Simulation summary

V2AlC (#194), hydrogen interstitial (H_i), most stable site, H next to 3 V and 3 Al and 1 C / r2SCAN / d_min(H-V) 1.93 Å / d_min(H-Al) 2.10 Å / d_min(H-C) 2.21 Å / distance from H to the nearest ideal V lattice site 1.95 Å
VSi2 (P6222), H trapped at a vacancy of V, H next to 1 V and 2 Si / r2SCAN / d_min(H-V) 1.72 Å / d_min(H-Si) 1.78 Å / distance from H to the nearest ideal V lattice site (vacant) 1.55 Å